Fe₄GeSi [P3m1, #156]; r2SCAN; D_calc: 7.63 g/cm^3; formation energy ΔE_cp relative to the most competing phases: 100 meV atom⁻¹; atomisation energy per atom: 4.60 eV/atom; DOS at E_F: 0.56 per eV per atom
MgFe₃Cu₂Al₄ [P4/mmm, #123]; r²SCAN+rVV10; D_calc: 5.53 g/cm^3; formation energy ΔE_cp relative to the most competing phases: 53 meV atom⁻¹; atomisation energy per atom: 4.16 eV/atom; DOS at E_F: 0.37 per eV per atom